Computed values

Crystal, Symmetry, Functional, Theoretical energy band gap [eV], measured
monoclinic potassium antimonide KSb, P2₁/c, HSE, 1.19, band gap 0.9 eV
hexagonal intermetallic Ti₂VIr₃Ga₃, P6₃/mcm, GGA-PBE, 0.00, -